Simulation summary

At the rev-vdW-DF2 level, WMo3Se2Te6 (Cm) shows a unit-cell parameter a of 28.41 angstrom, a b lattice parameter of 3.477 angstrom, a c-axis lattice parameter of 6.015 angstrom, a calculated density of 7.954 g/cm3, a ⟨dNN⟩ of 2.639 angstrom and a conventional unit-cell parameter β of 101.4 °.
According to DFT (PBEsol), LuVIn (Fmm2) ((010) plane strained biaxially by +1.5%) has a unit-cell parameter a of 4.886 angstrom, a b lattice parameter of 4.789 angstrom, a c-axis lattice parameter of 10.79 angstrom, a calculated density of 8.965 g/cm3, a ⟨dNN⟩ of 2.890 angstrom and a min. Lu–1NN distance of 2.961 angstrom.